Calculated properties

CrZnO4 (Cmcm) / the Bethe-Salpeter equation (on r2SCAN's bands) / binding energy of the lowest singlet exciton by the Bethe-Salpeter equation 0.856 eV / height of the first bright exciton above the lowest singlet 219 meV / separation of the lowest singlet from the first that isn't dark 0.000 meV / total oscillator strength of the first bright exciton 0.50 per nm³ / best-polarised oscillator strength of the first bright exciton 1.5 per nm³ / height of the lowest singlet exciton above the lowest triplet 427.2 meV
Au2RbCs4Cl3 (P2/m) / the Bethe-Salpeter equation (on r2SCAN's bands) / binding energy of the lowest singlet exciton by the Bethe-Salpeter equation 0.700 eV / height of the first bright exciton above the lowest singlet 51 meV / separation of the lowest singlet from the first that isn't dark 51 meV / total oscillator strength of the first bright exciton 1.79 per nm³ / best-polarised oscillator strength of the first bright exciton 5.4 per nm³ / height of the lowest singlet exciton above the lowest triplet 525.9 meV